transition-state theory on optB88-vdW//r2SCAN+rVV10 predicts that the reaction Si-H* + Hf(MeCp)2Me(OMe) → Si-Hf(MeCp)2(OMe)* + CH4 (Hf(MeCp)2Me(OMe) = methoxo(methyl)bis(methylcyclopentadienyl)hafnium) on H-terminated Si(110) (one H per top-layer Si atom) (1.25 nm² cell, gas at 10 Pa) (remark: r2SCAN+rVV10 missed its lab check on sticking probabilities) has a base-10 logarithm of the per-site net rate in s⁻¹ at 150 °C, assuming no competing reactions of -11.6, a base-10 logarithm of the per-site net rate in s⁻¹ at 250 °C, assuming no competing reactions of -9.9, a base-10 logarithm of the per-site net rate in s⁻¹ at 350 °C, assuming no competing reactions of -8.7 and a base-10 logarithm of the per-site net rate in s⁻¹ at 450 °C, assuming no competing reactions of -7.8.

transition-state theory on r2SCAN+rVV10 gives the reaction Ru(cymene)(chd) → Ru(chd)* + cymene* (Ru(cymene)(chd) = (1,3-cyclohexadiene)(p-cymene)ruthenium) at a full inhibitor layer of butanethiol (bound by BuSH → C4H9S* + ½ H2; 5.6 per nm²) on bare TiN(100) (1.78 nm² cell, gas at 10 Pa) (remark: not checked against measurements; a structure isn't fully relaxed; a surface atom is drawn up, over an unknown barrier; from a constrained structure, not a true saddle; its electronic state is in doubt; the final products' energy is unknown; the reference layer relaxed to a lower form; the top may be a constrained point on the way into the layer; with estimated vibrations) a base-10 logarithm of the per-site net rate in s⁻¹ at 150 °C, assuming no competing reactions of -99.0, a base-10 logarithm of the per-site net rate in s⁻¹ at 250 °C, assuming no competing reactions of -80.6 and a base-10 logarithm of the per-site net rate in s⁻¹ at 350 °C, assuming no competing reactions of -68.0.

transition-state theory on r2SCAN+rVV10 predicts that the reaction Ru(acac)3 → C15H20O6Ru* + H* (by C-H scission; Ru(acac)3 = tris(acetylacetonato)ruthenium) at a full inhibitor layer of butanethiol (bound by BuSH → C4H9S* + ½ H2; 5.7 per nm²) on pristine Ru(0001) (1.57 nm² cell, gas at 10 Pa) (remark: not checked against measurements; a surface atom is drawn up, over an unknown barrier; from a constrained structure, not a true saddle; the final products' energy is unknown; with estimated vibrations) has a base-10 logarithm of the per-site net rate in s⁻¹ at 150 °C, assuming no competing reactions of -47.0, a base-10 logarithm of the per-site net rate in s⁻¹ at 250 °C, assuming no competing reactions of -39.3 and a base-10 logarithm of the per-site net rate in s⁻¹ at 350 °C, assuming no competing reactions of -34.0.

transition-state theory on optB88-vdW//r2SCAN+rVV10 gives the reaction MoO2Cl2 → MoOCl2* + O* at a full inhibitor layer of aniline (bound by aniline → C6H6N* + ½ H2; 2.7 per nm²) on bare W(110) (1.48 nm² cell, gas at 10 Pa) (remark: not checked against measurements; a higher saddle may lie on the way; from a constrained structure, not a true saddle; other bonds change too; the product can fall back, so it assumes a further step that takes 1 s; with estimated vibrations) a base-10 logarithm of the per-site net rate in s⁻¹ at 250 °C, assuming no competing reactions of 1.9, a base-10 logarithm of the per-site net rate in s⁻¹ at 400 °C, assuming no competing reactions of 1.5 and a base-10 logarithm of the per-site net rate in s⁻¹ at 550 °C, assuming no competing reactions of 1.1.

transition-state theory on optB88-vdW//r2SCAN+rVV10 gives the reaction C3H9OSi* + H2O → C3H10OSi + OH* at a full inhibitor layer of (dimethylamino)trimethylsilane (bound by SiMe3(NMe2) + H* → SiC3H9* + C2H7N; 2.5 per nm²) on disordered RuO₂ adlayer on Ru(0001) with surface OH coverage of 3.8 per nm² (model of native RuOx on Ru) (1.57 nm² cell, gas at 10 Pa) (remark: r2SCAN+rVV10 missed its lab check on layers' densities and losses; a higher saddle may lie on the way; a structure isn't fully relaxed; its electronic state is in doubt; one patch of a glass that a learned potential made; the loss may only thin the layer) a base-10 logarithm of the per-site net rate in s⁻¹ at 150 °C, assuming no competing reactions of -3.8, a base-10 logarithm of the per-site net rate in s⁻¹ at 250 °C, assuming no competing reactions of -3.0, a base-10 logarithm of the per-site net rate in s⁻¹ at 350 °C, assuming no competing reactions of -2.5 and a base-10 logarithm of the per-site net rate in s⁻¹ at 450 °C, assuming no competing reactions of -2.1.

transition-state theory on rev-vdW-DF2//r2SCAN+rVV10 gives the reaction Ru(tmm)(CO)3 → C7H5O3Ru* + H* (by C-H scission; Ru(tmm)(CO)3 = tricarbonyl(trimethylenemethane)ruthenium) at a full inhibitor layer of (dimethylamino)trimethylsilane (bound by SiMe3(NMe2) → SiC5H14N* + ½ H2; 1.9 per nm²), less one molecule per cell, on pristine Ir(111) (1.59 nm² cell, gas at 10 Pa) (remark: not checked against measurements; other bonds change too; with estimated vibrations) a base-10 logarithm of the per-site net rate in s⁻¹ at 150 °C, assuming no competing reactions of 4.2, a base-10 logarithm of the per-site net rate in s⁻¹ at 250 °C, assuming no competing reactions of 4.2 and a base-10 logarithm of the per-site net rate in s⁻¹ at 350 °C, assuming no competing reactions of 4.1.

transition-state theory on optB88-vdW//r2SCAN+rVV10 predicts that the reaction HfCl4 → HfCl3* + Cl* (opening one of the surface's Si-O bonds) on α-cristobalite SiO₂(101) with a surface OCH₃ density of 4.9 nm⁻² (1.63 nm² cell, gas at 10 Pa) (remark: r2SCAN+rVV10 missed its lab check on sticking probabilities; a higher saddle may lie on the way; the product can fall back, so it assumes a further step that takes 1 s; with estimated vibrations) has a base-10 logarithm of the per-site net rate in s⁻¹ at 150 °C, assuming no competing reactions of -20.9, a base-10 logarithm of the per-site net rate in s⁻¹ at 250 °C, assuming no competing reactions of -19.8, a base-10 logarithm of the per-site net rate in s⁻¹ at 350 °C, assuming no competing reactions of -19.0 and a base-10 logarithm of the per-site net rate in s⁻¹ at 450 °C, assuming no competing reactions of -18.4.

transition-state theory on HSE06-D3(BJ)//r2SCAN+rVV10 gives the reaction O-[C6H11]* + Ru(EtCp)2 → O-Ru(EtCp)* + [C6H11]EtCp (Ru(EtCp)2 = bis(ethylcyclopentadienyl)ruthenium) at a full inhibitor layer of 3-hexyne (bound by hexyne + H* → C6H11*; 2.8 per nm²), less one molecule per cell, on native copper oxide modeled as Cu₂O(100) with 5.6 bridging OH nm⁻² (1.43 nm² cell, gas at 10 Pa) (remark: not checked against measurements; from a constrained structure, not a true saddle; with estimated vibrations) a base-10 logarithm of the per-site net rate in s⁻¹ at 150 °C, assuming no competing reactions of -42.2, a base-10 logarithm of the per-site net rate in s⁻¹ at 250 °C, assuming no competing reactions of -34.3 and a base-10 logarithm of the per-site net rate in s⁻¹ at 350 °C, assuming no competing reactions of -28.9.

transition-state theory on r2SCAN+rVV10 predicts that the reaction Mo(cht)(CO)2* + H2 → Mo(cht)(CO)(H2)* + CO (with further changes of bonds) on amorphous HfO2 with 6.7 OH per nm², carrying the product of Mo(cht)(CO)3 → Mo(cht)(CO)2* + CO (1.19 nm² cell, gas at 10 Pa) (remark: not checked against measurements; a higher saddle may lie on the way; a lower path may exist; one patch of a glass that a learned potential made; other bonds change too; the precursor's own reaction is doubtful; the reference surface relaxed to a lower form; the surface rearranged as it relaxed; with estimated vibrations) has a base-10 logarithm of the per-site net rate in s⁻¹ at 150 °C, assuming no competing reactions of -28.3, a base-10 logarithm of the per-site net rate in s⁻¹ at 250 °C, assuming no competing reactions of -22.3, a base-10 logarithm of the per-site net rate in s⁻¹ at 350 °C, assuming no competing reactions of -18.2 and a base-10 logarithm of the per-site net rate in s⁻¹ at 450 °C, assuming no competing reactions of -15.3.

transition-state theory on r2SCAN+rVV10 predicts that the reaction Ru(tmm)(CO)3 → RuC7H6O3* (in which the surface's O-H bond parts; Ru(tmm)(CO)3 = tricarbonyl(trimethylenemethane)ruthenium) at a full inhibitor layer of aniline (bound by aniline + OH* → C6H6N* + H2O; 3.3 per nm²) on hydroxylated (0001) face of hexagonal La₂O₃ at an areal OH density of 10.0 nm⁻² (1.20 nm² cell, gas at 10 Pa) (remark: not checked against measurements; includes a rearrangement of the surface; other bonds change too; the inhibitors move aside, over an unknown barrier; the slab has a lower form; the surface has many forms, and lower ones may exist; with estimated vibrations) has a base-10 logarithm of the per-site net rate in s⁻¹ at 150 °C, assuming no competing reactions of -15.4, a base-10 logarithm of the per-site net rate in s⁻¹ at 250 °C, assuming no competing reactions of -12.7 and a base-10 logarithm of the per-site net rate in s⁻¹ at 350 °C, assuming no competing reactions of -11.2.

transition-state theory on optB88-vdW//r2SCAN+rVV10 predicts that the reaction [C4H9O3P]H* + MoCl5 → [C4H9O3P]MoCl4* + HCl at a full inhibitor layer of butylphosphonic acid (bound by BuPO3H2 → PC4H10O3* + ½ H2; 4.8 per nm²) on pristine Pt(111) (1.67 nm² cell, gas at 10 Pa) (remark: not checked against measurements; a chelated product may be lower; from a constrained structure, not a true saddle; the products lie above the transition state; with estimated vibrations) has a base-10 logarithm of the per-site net rate in s⁻¹ at 250 °C, assuming no competing reactions of -1.2, a base-10 logarithm of the per-site net rate in s⁻¹ at 400 °C, assuming no competing reactions of -0.7 and a base-10 logarithm of the per-site net rate in s⁻¹ at 550 °C, assuming no competing reactions of -0.3.

transition-state theory on ωB97M-V//r2SCAN+rVV10 gives the reaction N-H* + Ru(EtCp)2 → N-Ru(EtCp)* + EtCpH (Ru(EtCp)2 = bis(ethylcyclopentadienyl)ruthenium) on β-Si₃N₄(0001) surface terminated with 6.0 Si-H and 6.0 NH groups per nm² (1.50 nm² cell, gas at 10 Pa) (remark: r2SCAN+rVV10 missed its lab check on sticking probabilities; other bonds change too; with estimated vibrations) a base-10 logarithm of the per-site net rate in s⁻¹ at 150 °C, assuming no competing reactions of -32.4, a base-10 logarithm of the per-site net rate in s⁻¹ at 250 °C, assuming no competing reactions of -26.4, a base-10 logarithm of the per-site net rate in s⁻¹ at 350 °C, assuming no competing reactions of -22.3 and a base-10 logarithm of the per-site net rate in s⁻¹ at 450 °C, assuming no competing reactions of -19.3.

transition-state theory on ωB97M-V//r2SCAN+rVV10 predicts that the reaction O-H* + Ru(EtCp)(dmpd) → O-Ru(dmpd)* + EtCpH (Ru(EtCp)(dmpd) = (2,4-dimethylpentadienyl)(ethylcyclopentadienyl)ruthenium) on amorphous Ta₂O₅ with 4.7×10¹⁴ OH/cm² (1.27 nm² cell, gas at 10 Pa) (remark: r2SCAN+rVV10 missed its lab check on sticking probabilities; one patch of a glass that a learned potential made; the product can fall back, so it assumes a further step that takes 1 s; the saddle may be that of another motion; the slab has a lower form) has a base-10 logarithm of the per-site net rate in s⁻¹ at 150 °C, assuming no competing reactions of -12.6, a base-10 logarithm of the per-site net rate in s⁻¹ at 250 °C, assuming no competing reactions of -9.8, a base-10 logarithm of the per-site net rate in s⁻¹ at 350 °C, assuming no competing reactions of -7.6 and a base-10 logarithm of the per-site net rate in s⁻¹ at 450 °C, assuming no competing reactions of -6.1.

transition-state theory on optB88-vdW//r2SCAN+rVV10 gives the reaction O-H* + MoO2Cl2 → O-MoO2Cl* + HCl at a full inhibitor layer of acetylacetone (enol) (bound by Hacac + OH* → C5H7O2* + H2O; 3.6 per nm²), less one molecule per cell, on amorphous Al₂O₃ with 7.2×10¹⁴ OH/cm² (1.11 nm² cell, gas at 10 Pa) (remark: not checked against measurements; from a constrained structure, not a true saddle; one patch of a glass that a learned potential made; the slab has a lower form; the top may be a constrained point on the way into the layer; with estimated vibrations) a base-10 logarithm of the per-site net rate in s⁻¹ at 250 °C, assuming no competing reactions of 0.3, a base-10 logarithm of the per-site net rate in s⁻¹ at 400 °C, assuming no competing reactions of 0.0 and a base-10 logarithm of the per-site net rate in s⁻¹ at 550 °C, assuming no competing reactions of -0.2.

transition-state theory on rev-vdW-DF2//r2SCAN+rVV10 gives the reaction Ge-H* + MoF6 → Ge-MoF5* + HF on H-passivated Ge(100)-2×1 with each dimer atom bonded to one H (1.28 nm² cell, gas at 10 Pa) (remark: this method missed its lab check on sticking probabilities; an electron probably moves on adsorption; the path was followed in a higher electronic state; with estimated vibrations) a base-10 logarithm of the per-site net rate in s⁻¹ at 150 °C, assuming no competing reactions of -10.4, a base-10 logarithm of the per-site net rate in s⁻¹ at 250 °C, assuming no competing reactions of -8.4, a base-10 logarithm of the per-site net rate in s⁻¹ at 350 °C, assuming no competing reactions of -7.0 and a base-10 logarithm of the per-site net rate in s⁻¹ at 450 °C, assuming no competing reactions of -5.9.

transition-state theory on optB88-vdW//r2SCAN+rVV10 gives the reaction [C12H28NSi]* + MoO2Cl2 → Cl* + [C12H28NSi]MoO2Cl* at a full inhibitor layer of (dimethylamino)dimethyl(octyl)silane (bound by SiMe2(nOct)(NMe2) → SiC12H28N* + ½ H2; 2.6 per nm²) on pristine Mo(110) (1.54 nm² cell, gas at 10 Pa) (remark: not checked against measurements; from a constrained structure, not a true saddle; the adsorbed precursor is ionized, so this holds only at about one per cell; the product can fall back, so it assumes a further step that takes 1 s; the top may be a constrained point on the way into the layer; with estimated vibrations) a base-10 logarithm of the per-site net rate in s⁻¹ at 250 °C, assuming no competing reactions of -9.5, a base-10 logarithm of the per-site net rate in s⁻¹ at 400 °C, assuming no competing reactions of -10.1 and a base-10 logarithm of the per-site net rate in s⁻¹ at 550 °C, assuming no competing reactions of -10.9.